DFT results

formula	symmetry	system	functional	remark	E<sub>f</sub> [eV]
tetragonal InGaB<sub>2</sub>N<sub>4</sub>	I-42m, No. 121	neutral gallium antisite on the boron site (GaB), vs. pure elements, 72 atoms/cell	SevenNet-l3i5+D3(BJ) (machine-learned potential)	-	-0.22
monoclinic Hf<sub>4</sub>S<sub>2</sub>Se<sub>5</sub>Te	Pm, No. 6	neutral tellurium monovacancy (VTe), vs. pure elements, 48 atoms/cell	rev-vdW-DF2	doubtful: it includes the strain energy of another functional's geometry	2.36
triclinic Hf<sub>2</sub>Zr<sub>2</sub>SnS<sub>10</sub>	P-1, No. 2	neutral tin antisite on the zirconium site (SnZr), vs. pure elements, 30 atoms/cell	BEEF-vdW	doubtful: it includes the strain energy of another functional's geometry	3.81
orthorhombic HfSiC<sub>2</sub>	Pmc2<sub>1</sub>, No. 26	neutral silicon monovacancy (VSi), vs. pure elements, 32 atoms/cell	DFT (r2SCAN)	-	4.92
hexagonal Ti<sub>2</sub>Mn<sub>3</sub>Si	P6<sub>3</sub>/mmc, No. 194	neutral manganese monovacancy (VMn), vs. pure elements, 36 atoms/cell	PET-OMat-S (machine-learned potential)	-	2.41
tetragonal Sr<sub>2</sub>Au	I4/mcm, No. 140	neutral strontium antisite on the gold site (SrAu), supercell of 24 atoms, under gold-rich conditions	DFT (PBEsol)	-	3.31
hexagonal Ta<sub>3</sub>InB<sub>2</sub>	P6<sub>3</sub>/mmc, No. 194	neutral tantalum monovacancy (VTa) (6-fold site), vs. pure elements, 36 atoms/cell	r²SCAN+rVV10	doubtful: it includes the strain energy of another functional's geometry	7.93
Y2Pt5Cu5	Pmmm	neutral Cu-on-Y antisite (18-fold site), 24-atom cell, from the pure elements	DFT (r2SCAN)	-	4.64
orthorhombic Rh<sub>5</sub>GaS<sub>8</sub>	F222, No. 22	neutral gallium antisite on the rhodium site (GaRh) (6-fold site), vs. pure elements, 28 atoms/cell	rev-vdW-DF2	doubtful: it includes the strain energy of another functional's geometry	-0.54
orthorhombic Pt<sub>5</sub>AuZn<sub>2</sub>	Pbam, No. 55	neutral zinc antisite on the platinum site (ZnPt) (site 3 of 3), vs. pure elements, 32 atoms/cell	SevenNet-l3i5 (machine-learned potential)	-	-0.60
monoclinic NbTi<sub>5</sub>C<sub>6</sub>	P2/m, No. 10	neutral carbon monovacancy (VC) (site 2 of 4), vs. pure elements, 24 atoms/cell	DFT (r2SCAN)	-	1.22
orthorhombic TcF<sub>2</sub>Cl<sub>2</sub>	Cmmm, No. 65	neutral chlorine monovacancy (VCl), vs. pure elements, 30 atoms/cell	rVV10	-	2.89
monoclinic Zr<sub>8</sub>CO<sub>3</sub>	C2/m, No. 12	neutral oxygen monovacancy (VO) (site 1 of 2), vs. pure elements, 36 atoms/cell	hybrid DFT (HSE06)	doubtful: it includes the strain energy of another functional's geometry	5.42
NiAu4Cu3Sn4	Pmmm	neutral Sn interstitial, 24-atom cell, from the pure elements	r²SCAN+SOC	doubtful: it includes the strain energy of another functional's geometry	2.41
RbK4CuO2Se	P4/mmm	neutral Rb vacancy, 36-atom cell, from the pure elements	DFT (PBEsol)	-	1.44
YbPd2Si2	I4/mmm	neutral H interstitial, 25-atom cell, from the pure elements	DFT (r2SCAN)	-	0.39